Computed values

| compound | symmetry | theory | result |
|---|---|---|---|
| HgTlRbCl₆ | P312, no. 149 | r²SCAN+rVV10 shifted to the HSE06 gap | long-wavelength refractive index 1.80; electronic dielectric constant 3.26; n(589 nm) 1.86; long-wavelength refractive-index anisotropy 0.015; refractive-index anisotropy at 589 nm 0.018; Abbe no. 21 |
| MnCsICl₆ | C2, no. 5 | r²SCAN+U+rVV10 shifted to the HSE06 gap | long-wavelength refractive index 2.06; electronic dielectric constant 4.25; n(589 nm) 2.19; long-wavelength refractive-index anisotropy 0.571; refractive-index anisotropy at 589 nm 0.738; direct absorption edge (α = 1 μm⁻¹) 1.39 eV |